Calculated properties

* reaction Ru(acac)3* → Ru(CH3C(O)CHC(CH2)O)(acac)2* + H* on Ru(0001) precovered with 12.6 Si per nm², 1.59 nm² cell, acac: acetylacetonate: r²SCAN+rVV10//rev-vdW-DF2 (remark: the same calculation in rev-vdW-DF2 missed its lab check on clean surfaces' barriers; the layer has a lower arrangement that the search missed; the barrier may be far too high, as the path may not begin at the reactant's lowest pose; the surface itself rearranges; the layer rearranges into a lower form than its reference; the search may have missed a lower arrangement of the layer; only an estimate, as no saddle converged) energy of the activated complex relative to the reactant in the gas phase -0.90 eV
* reaction MoH2Cp2* → MoHCp2* + H* on Mo(110) precovered with 6.8 O per nm², 1.75 nm² cell: rev-vdW-DF2 (remark: this method missed its lab check on clean surfaces' barriers) energy of the activated complex relative to the reactant in the gas phase -3.57 eV, ΔΔE_TS (covered − clean, each vs. gas phase) 0.65 eV
* the reaction BHF2* → BHF* + F* on Ir(111): RPBE//rev-vdW-DF2 (remark: the path may rise further; only an estimate, as no saddle converged; a reactant or product has no intact minimum; further bonds break past the saddle) energy of the activated complex relative to the reactant in the gas phase 0.11 eV
* reaction Rh(MeCp)(chd)* → Rh(cyclo[C(CH2)CHCHCHCH])(chd)* + H* on Rh(111), chd: 1,3-cyclohexadiene: RPBE//rev-vdW-DF2 energy of the activated complex relative to the reactant in the gas phase 1.04 eV
* reaction HCl* → Cl* + H* on Si-terminated tetragonal MoSi2(112) precovered with 3.2 Cl per nm², 1.24 nm² cell: r²SCAN+rVV10//rev-vdW-DF2 (remark: the same calculation in rev-vdW-DF2 missed its lab check on clean surfaces' barriers; any barrier to entering the layer is left out) energy of the activated complex relative to the reactant in the gas phase 0.00 eV
* the reaction cyclo[CH2CH2CH2CH2CH2]* → cyclo[CH2CH2CH2CH2CH]* + H* on Si-terminated C54-TiSi2(111): RPBE//rev-vdW-DF2 energy of the activated complex relative to the reactant in the gas phase 1.97 eV
* reaction Cu(acac)2* → Cu(acac)* + acac* on Al-terminated θ-CuAl2(001) precovered with 5.5 C2H5 per nm², 1.83 nm² cell, acac: acetylacetonate: rev-vdW-DF2 (remark: this method missed its lab check on clean surfaces' barriers; the surface itself rearranges; the layer rearranges into a higher form than its reference, and a lower one may exist; getting through the layer probably has a higher barrier) energy of the activated complex relative to the reactant in the gas phase -0.79 eV